Formula	Case	Theory	Remark	Overall free-energy barrier ΔG‡ (80 °C, largest climb from the reactants or any earlier minimum) [kJ/mol]	log10 of the Eyring rate constant per bond (s⁻¹) at 80 °C and 1 M etchant
the aqueous oxidation of the Si-Si bond of SiH(OH)-Si on an edge of a ten-atom cage cut from silicon and capped with H, as on a (100) face (a cluster model of silicon) by peracetic acid	3 further explicit waters, etchant at 1 mol/L, multistep oxidation	ωB97M-V/SMD//B3LYP-D4	this method missed its lab check; the change with temperature is unreliable; a lower path may exist	89.0	-0.3